DFT results

## 4H-SiC, carbon-magnesium pair (Cᵢ–Mg_Si), quasi-cubic (k) Si site, total magnetic moment 1 μB for q = +1 and 0 μB for q = 0, metastable configuration for q = 0
r2SCAN + one-dimensional multiphonon theory with HSE06 coupling results
remark: it has rearranged away from the named sites; other routes probably dominate; such values missed their lab check badly, and real capture can be far faster
direct multiphonon capture cross-section at 300 K (electron capture at charge +1): 1.6e-19 cm²

## hydroxylated monoclinic HfO2(-111), with 2.3 terminal OH and 2.3 bridging OH per nm², reaction O-H* + ZnCl2 → O-ZnCl* + HCl (first ligand exchange), 1.31 nm² cell
r2SCAN+rVV10 results
zero-point correction to the activation barrier (from the adsorbed state): -0.11 eV
zero-point correction to the transition-state energy (relative to the separated reactants): -0.07 eV
zero-point correction to the adsorption energy before reaction: 0.04 eV
zero-point correction to the reaction energy (from the separated reactants to the separated products): -0.10 eV

## gaseous SbMe2(OiPr), name: isopropoxodimethylantimony
ωB97X-D3(BJ) results
zero-point energy: 4.666 eV

## amorphous In-Ga oxide (In:Ga = 1:1), O atom (bonded to 2 In and 1 Ga; 3.99 Å from the defect) at interstitial H (charge +1; as a hydroxyl; nearest metals In at 2.5 Å, Ga at 2.5 Å, Ga at 2.7 Å, Ga at 3.1 Å and Ga at 3.1 Å)
r2SCAN results
remark: such values missed their lab check; a learned potential made the glass; includes a lasting rearrangement of the glass
quadrupole coupling C_Q of ¹⁷O: 5.71 MHz
field-gradient asymmetry η: 0.24

## substitutional Mo at the Al site of the Σ5 (310)[001] symmetric tilt grain boundary in CsCl-type IrAl, 0.85 nm² per solute atom
PBEsol results
remark: not checked against measurements
Rice-Wang change in the work of separation per solute atom (negative if embrittling) (solute left where the cleavage finds it): 1.12 eV

## clean nickel (111) surface, ordered monolayer of the amine C18H39N (R-NH2 → RNH2*, R = octadecyl), surface density 3.85 molecules per nm², 1 in each cell
rev-vdW-DF2 results
number of gauche bonds in the tails: 0 per cell
mean number of bonds to the surface: 1 per molecule
bond length from the molecule's N to the surface's Ni: 2.06 Å

## second transition state in the aqueous cleavage of the Hf-N bond of HfF3-NH2 (a cluster model of the oxidised surface of a nitride of Hf) by HF2⁻, 3 further explicit waters, etchant at 1 mol/L, a path on which the metal first binds the new group; at this point: Hf-F forms
B3LYP-D4/C-PCM results
Hf-N distance (bond to the leaving group): 2.359 Å
magnitude of the imaginary frequency: 140 cm-1
Hf-F distance (forming bond): 2.872 Å
angle between the forming bond and the bond to the leaving group: 64 degrees

## free-standing (100)-cut slab of CaF₂-type CeO₂ (Fm-3m) containing 6 cation planes, 1 HF adsorbed on each surface per 29 Å² cell
one-shot HSE06 on r2SCAN+rVV10 orbitals and geometries results
remark: not checked against measurements; sensitive to the arrangement of H; one-shot gaps come out too wide in this compound; the k-mesh can miss a band edge
electron affinity (from the bulk band edge, mean of both faces): 3.71 eV

## gas-phase oxidative-addition pathway from RhH(PF₃)₃ + SiH₂Cl₂ to RhH(SiH₂Cl)Cl(PF₃)₃
transition-state theory with Eckart tunneling on ωB97M-V//ωB97X-D3(BJ) results
remark: this method missed its lab check on rates; may be far slower at low pressure
log10 of the rate constant in cm³ molecule⁻¹ s⁻¹ (100 °C, high-pressure limit): -20.3
log10 of the rate constant in cm³ molecule⁻¹ s⁻¹ (200 °C, high-pressure limit): -19.5
log10 of the rate constant in cm³ molecule⁻¹ s⁻¹ (300 °C, high-pressure limit): -18.9
log10 of the rate constant in cm³ molecule⁻¹ s⁻¹ (400 °C, high-pressure limit): -18.5

## Ga–As bond oxidation in Ga(OH)₂(H₂O)-AsH₂ (GaAs cluster model) by aqueous Cl₂, multistep oxidation in 1 M etchant with 3 extra explicit solvent waters
LC-ωPBE-D3(BJ)/SMD//B3LYP-D4 results
remark: this method missed its lab check; the change with temperature is unreliable; rough, as its top isn't a saddle; the metal has fewer neighbors than in many solids, so may react far more easily than its film; the metal may hold too few waters; ωB97M-V's barriers on metals are below measured ones
log10 of the Eyring rate per bond in s⁻¹ (80 °C, 1 mol/L of etchant): 9.7

## five-coordinate site of α-AlF₃(011̄2), reaction Al(dmae)3* → Al vacancy + Al(dmae)3(g) (dmae = 2-dimethylaminoethoxide) at a top Al atom (originally bonded to 5 F), surface area of 1.92 nm² per cell
RPBE//r2SCAN+rVV10 results
remark: not checked against measurements; a state may be metastable; crowded by its periodic images
desorption energy of the etch product: 0.59 eV

## Eu-doped tetragonal (P42/nmc) Hf₀.₅Zr₀.₅O₂ with Eu on 18.8% of cation sites and compensating vacancies on 4.69% of O sites, relaxed lattice parameters and positions (zero stress), one Hf₁₃Zr₁₃Eu₆O₆₁ SQS, no configurational averaging
r2SCAN+rVV10 results
remark: this method missed its lab check; the polar phase is strongly distorted; a more distorted form of the stress-free polar phase is lower; the tetragonal cell is distorted, and is tetragonal only on average; nearer to cubic than to tetragonal
energy relative to the polar Pca21 phase: -86.9 meV per formula unit

## unpassivated clean InN(101̄0) surface, reaction N2H4(g) → NH2* + NH2* (dissociative adsorption; NH2 goes to the N atom and NH2 to the In atom) at two top atoms that face each other across a trough (bare In and bare N), A = 1.61 nm² per surface cell
r2SCAN+rVV10 results
Bader charge of the reacting In atom at the transition state: 1.64 e

## amorphous In-Ga-Zn-O (In:Ga:Zn = 1:1:2), Zn atom (bonded to 3 O; to 4 O without the defect; 2.50 Å from the defect) at an O vacancy holding two H (charge +2; as one H on metal and a hydroxyl; the missing O was bonded to 1 Ga and 2 Zn; nearest metals Ga at 1.9 Å, Zn at 2.0 Å, Zn at 2.5 Å, Ga at 3.3 Å and Zn at 3.4 Å)
r2SCAN results
remark: not checked against measurements; a learned potential made the glass; without the cell's charged background, about 0.2 eV higher per unit of positive charge; with the core hole its sign may differ
initial-state Zn 1s binding-energy shift (relative to its element's mean in the defect-free film): 1.42 eV
initial-state Zn 1s binding-energy shift (relative to the same atom without the defect): 1.38 eV

## binding of neutral C₆H₈O₇ to [MoO(OH)₃(H₂O)] in water yielding [MoO(C₆H₅O₇)(H₂O)₂] and 2 H₂O, ligand, in any protonation state: citrate
r2SCAN-D4/SMD//B3LYP-D4 with 12 explicit outer waters results
remark: not checked against measurements, and ωB97M-V/SMD's mean absolute error on binding constants is 2.5 log units
log10 of the equilibrium constant at 25 °C: 7.0

## beta-Ga2O3 (C2/m), Br on O's site, on the O site with 3 Ga neighbours at a mean 1.91 Å, net spin 1 μB at charge +2 and 0 μB at charge +1
HISS results
remark: one charge is never the lowest (negative U); such values missed their lab check
vertical emission energy if radiative (electron capture at charge +2): 3.13 eV

## hydroxylated (0001) surface of wurtzite ZnO with 5.6 bridging OH groups per nm², surface O atom (bonded to Zn, and to Ta of the adsorbate; accepting an H bond from O; 0.6 Å above the adsorbate-free surface's top heavy atom) beside reacted TaCl5 (split into Cl4Ta (on O and Zn) and Cl (on Zn)), adsorbate coverage of 0.92 per nm²
r2SCAN on r2SCAN+rVV10 geometries results
remark: the slab has an unscreened polarization field; other products may be lower
Bader charge of O (ground state): -1.11 e
Bader charge of O (with the core hole, counting its charge): -0.71 e

## tetragonal polymorph of ZrO₂ (P42/nmc) with tin replacing 6.25% of the host cations, film constrained in plane to the (001) net of the polar phase, biaxially strained by 0%, own lowest-energy orientation, alloy modeled by one Zr₃₀Sn₂O₆₄ SQS
r2SCAN+rVV10 results
volume per cation site: 33.90 Å³
mean in-plane stress (positive if tensile): 0.5 GPa

## diamond cubic Si, selenium-nitrogen pair (SeSi–NSi), most stable geometry for each charge state
r2SCAN results
lowest principal value of the elastic dipole (positive if it expands the crystal) (charge 0): -16.8 eV
middle principal value of the elastic dipole (positive if it expands the crystal) (charge 0): -16.8 eV
highest principal value of the elastic dipole (positive if it expands the crystal) (charge 0): 1.5 eV

## reaction Mo((CH3)3CN)2(N(CH3)2)2(g) + 2/3 Si3H8(g) → MoSi2(s) + 2 (CH3)3CNH2(g) + 2 CH3NCH2(g) + 5/3 H2(g)
rev-vdW-DF2 results
remark: this method missed its lab check, putting depositions too far uphill
electronic reaction energy: -1.02 eV
reaction free energy with each gas at 1 bar (200 °C): -3.49 eV
reaction free energy with each gas at 1 bar (300 °C): -3.99 eV
reaction free energy with each gas at 1 bar (400 °C): -4.48 eV

## substitutional Sb on the Si site 2.8 Å below the Si/Ti-terminated C54-TiSi₂(131) surface, unit cell with a < b < c
r2SCAN+rVV10 on rescaled rev-vdW-DF2 geometries results
remark: the same calculation in rev-vdW-DF2 missed its lab check on pure metals
substitution energy (Sb taken from gaseous SbH3 minus 3/2 H2, Si returned to solid Si): -0.21 eV
segregation energy (from the like site 4.6 Å deep, negative if this site is favored): 0.09 eV

## conversion of adsorbed 1,3-cyclohexadiene into cyclo[CH₂CHCHCHCHCH]* and H* on Mo(110) precovered with 3.6 N(CH₃)₂/nm², 1.12 nm² cell, chd: 1,3-cyclohexadiene
rev-vdW-DF2 results
remark: this method missed its lab check on clean surfaces' barriers; the layer rearranges into a higher form than its reference, and a lower one may exist
activation barrier from the adsorbed reactant: 0.23 eV
energy of the transition state less that on the clean surface, both relative to the gas: 1.49 eV

## hydrogenated amorphous silicon carbide (SiC:H) with 42% H (modelled as Si40C44H60), reaction Si-C + HBr → Si-Br + H-C of one molecule with one Si-C bond, at one 1.88 Å bond picked for a low transition state, with the attacked Si bonded to 3 C and 1 Si, and the leaving C to 2 H and 2 Si at angles of 111°, 111° and 112° to the bond
r2SCAN+rVV10 results
remark: this method missed its lab check on reaction energies; the glass is a bond-switching model
reaction energy (from the free gas and the empty glass, negative if favourable): -0.69 eV

## the reaction SiH2Cl2* → SiH2Cl* + Cl* on Ru/Si-terminated CsCl-type RuSi(110) precovered with 7.2 Cl per nm², 0.97 nm² cell
optB88-vdW//rev-vdW-DF2 results
remark: not checked against measurements; the layer rearranges into a higher form than its reference, and a lower one may exist
reaction energy (each species adsorbed separately): 0.00 eV

## MoS2, recoiling S atom, 2H polytype, bonded to 3 Mo, 150-atom cell at 0 K, at r2SCAN+rVV10's lattice, kicked about 3° off the line of one of its bonds, towards that neighbour, 3° from pointing at a bonded neighbour, 47° from the c axis, on a line that passes 0.1 Å from the Mo atom 2.4 Å ahead
r2SCAN molecular dynamics results
remark: not checked against measurements; from the kinematics of one head-on collision with a free atom
minimum Xe ion energy to give the threshold recoil (for any lasting damage): 37.6 eV
minimum electron energy to give the threshold recoil (for any lasting damage): 273 keV

## amorphous In-Zn oxide (In:Zn = 5:1), O atom (bonded to 3 In and 1 Zn at 2.03 to 2.32 Å), defect-free, quenched sample 4
LAK on r2SCAN geometries results
remark: such values missed their lab check; a learned potential made the glass
quadrupole coupling C_Q of ¹⁷O: 4.29 MHz

## polar orthorhombic (Pca21) Hf₀.₅Zr₀.₅O₂ with Sc on 6.25% of the cation sites and H on 3.12% of the anion sites, stress-free, one Hf₁₅Zr₁₅Sc₂O₆₂H₂ SQS, homogeneous ferroelectric reversal along the tetragonal-mediated path
PBEsol results
remark: not checked against measurements
switching barrier: 55.7 meV per formula unit
energy of the reversed state relative to the start, with the dopants left in place: 7.1 meV per formula unit
spontaneous polarization (half the charge switched along c): 51.9 μC/cm²

## amorphous Hf2Si2O5N2, reaction Si-O + HCl → Si-Cl + H-O of one molecule with one Si-O bond, at one 1.6 Å bond picked for a low transition state and for a low product, with the attacked Si bonded to 3 O and 1 N, and the leaving O to 1 Si and 1 Hf at an angle of 137° to the bond
rev-vdW-DF2 on r2SCAN+rVV10 geometries results
remark: not checked against measurements; a learned potential made the glass; the search is unsure in glasses with a metal
energy of the molecule beside the bond before it reacts (relative to the free gas and the empty glass): 0.28 eV

## amorphous Ga-Zn mixed oxide with a molar Ga-to-Zn ratio of 1:2, Ga atom (neighbours O at 1.86, 1.88 and 1.95 Å; nearest metal Zn at 2.93 Å; 1.71 Å from the defect) with the most spin in its sphere at an O vacancy with one H 2.1 Å away (charge 0; as H on metal; the missing O was bonded to 1 Ga and 3 Zn; the metals nearest to the vacant site are Ga at 1.7 Å, Zn at 2.1 Å, Zn at 2.4 Å, Zn at 2.4 Å and Zn at 3.3 Å)
HSE06 on r2SCAN geometries results
remark: a learned potential made the glass; it may ionize in a larger cell; this form is never the stable one in HSE06
net s spin on the atom (in its PAW sphere): 0.151 electrons
net p spin on the atom (in its PAW sphere): 0.100 electrons
net d spin on the atom (in its PAW sphere): 0.006 electrons

## dissociation of adsorbed MoO₂Cl into adsorbed MoOCl and adsorbed O on the Si-terminated (110) surface of Mo₃Si precovered with 8.9 O per nm², in-plane cell area 1.35 nm²
RPBE//rev-vdW-DF2 results
remark: the layer has a lower arrangement that the search missed; the barrier may be far too high, as the path may not begin at the reactant's lowest pose; the surface itself rearranges; the layer rearranges into a higher form than its reference, and a lower one may exist; the clean surface was searched harder than the layer
energy of the transition state less that on the clean surface, both relative to the gas: 0.03 eV

## pristine Ru(0001), one impact of a neutral 5 eV Cl atom, at normal incidence, aiming point 0.1 Å from the highest Ru atom, line of incidence 0.10 Å from surface Ru and 1.48 Å from Ru at a depth of 2.0 Å, substrate at 0 K, when the force on the projectile peaks
PBEsol on r2SCAN geometries results
remark: not checked against measurements; one trajectory, not a mean
potential energy (relative to the slab at rest and the projectile far away): 2.59 eV

## amorphous In-Zn oxide (In:Zn = 1:5), O atom (bonded to 2 In and 1 Zn; 3.10 Å from the defect) at an O vacancy holding one H (charge +1; as H on metal; the missing O was bonded to 2 In and 2 Zn; nearest metals Zn at 1.9 Å, In at 2.2 Å, In at 2.4 Å, Zn at 2.7 Å and Zn at 3.6 Å)
r2SCAN results
remark: not checked against measurements; a learned potential made the glass; without the cell's charged background, about 0.2 eV higher per unit of positive charge; with the core hole its sign may differ
initial-state O 1s binding-energy shift (relative to its element's mean in the defect-free film): -0.31 eV
initial-state O 1s binding-energy shift (relative to the same atom without the defect): 0.16 eV